{"compound": "the reaction Ti(CH3)2Cp2* + H* → Ti(CH3)Cp2* + CH4* on Si/Ti-terminated C54-TiSi2(131) (axes a < b < c)", "method": "r²SCAN+rVV10//rev-vdW-DF2", "remark": "the same calculation in rev-vdW-DF2 missed its lab check; only an estimate, as no saddle converged", "activation energy relative to the separately adsorbed reactants [eV]": 0.92}
{"compound": "RuF5* + AlH3* → AlH3F* + RuF4* on RuAl(110) (Al/Ru termination)", "method": "r²SCAN+rVV10//rev-vdW-DF2", "remark": "the same calculation in rev-vdW-DF2 missed its lab check; a lower minimum lies just before the saddle; the slab's lower magnetic state isn't used; the top lies below the separated reactants or products", "activation energy relative to the separately adsorbed reactants [eV]": -0.13}